First-principles data

crystal & case & method & remark & in-plane stress along the 7.40 Å cell edge in the bulk crystal at the same strain (tensile positive) [GPa] & in-plane stress perpendicular to the 7.40 Å cell edge in the bulk crystal at the same strain (tensile positive) [GPa] & σ$_{12}$ magnitude for bulk material strained to match the film (axis 1 along the 7.40 Å cell edge, axis 2 in-plane) [GPa] \\
\hline
substrate-free Hf$_{0.5}$Zr$_{0.5}$O$_2$ film 5 cation layers thick, cut parallel to the (111) plane of the non-polar Pbcn crystal & indexing cell: 4.9 × 5.7 × 5.2 Å, cation order: alternating Hf/Zr planes, biaxial strain: +3%, adsorbates: none & r2SCAN+rVV10 & not checked against measurements & 9.77 & 7.96 & 1.02 \\